Computed values

When CdCoNdLaMg [No. 47] ((1,1) superlattice) is calculated with PET-OMat-S (machine-learned potential), the elastic-constant Debye temperature TD is 181.9 K.

When wurtzite GaP [P63mc] is calculated with r2SCAN, the modulus of rigidity (Hill average) is 58.13 GPa, the Hill-averaged Young's modulus is 143.1 GPa, the C11 is 173.8 GPa, the C12 is 54.94 GPa, the C13 is 34.51 GPa and the C33 is 202.4 GPa. As measured, GaP (F-43m) has a shear modulus of 56.5 GPa and a Young's modulus of 140 GPa.

When AgInS2 (AIS) [No. 160] is calculated with r2SCAN, the density of states within about 0.4 eV of the Fermi energy is 0.149 states/eV per atom.

We ran r2SCAN on LaYN2 [P4/nmm] (4 + 4 superlattice) and found that its ρ_calc is 6.345 g/cc, its average distance from each atom to its closest neighbor is 2.449 Å, its a is 3.600 Å, its c-axis length is 20.67 Å, its average nearest-neighbor distance around La (CN = 6) is 2.621 Å and its average nearest-neighbor distance around Y (CN = 6) is 2.497 Å.

We ran PET-OMat-S (machine-learned potential) on GaAu3Te2Se2 [No. 42] ((1,1) superlattice) and found that its volume per atom is 28.2 A^3/atom.

We ran vdW-DF3-opt1 on Hf2Sn [I4/mmm] and found that its density of states within about 0.4 eV of the Fermi energy is 0.639 states/eV per atom.

We ran MACE-MPA-0 (machine-learned potential) on Rh2VMn [No. 123] ((3,3) superlattice) (remark: not the ground state) and found that its E_f is -0.26 eV atom⁻¹.

When chalcopyrite magnesium silicon arsenide is calculated with LDA, the hole conductivity effective mass (directional harmonic mean) is 0.215 mₑ.

We ran PBEsol on CuHg2GaSe4 [I-42m] and found that its volume per atom is 25.2 A^3/atom.

When Ti3Si [No. 59] is calculated with r2SCAN (remark: doubtful: the average over energy may be far from the value at the Fermi level itself, and can even change the other way), the density of states within about 0.4 eV of the Fermi energy is 0.827 states/eV per atom.

When B82-AlZr2 [No. 194] is calculated with PBEsol, the calculated band-gap energy is 0.00 eV. In the lab, AlZr2 (phase not stated) shows a band gap of 0 eV (metallic, no gap).

When Ti2Co4CuRh [P4/mmm] (2 + 2 superlattice) is calculated with LDA, the E_f is -0.37 eV atom⁻¹.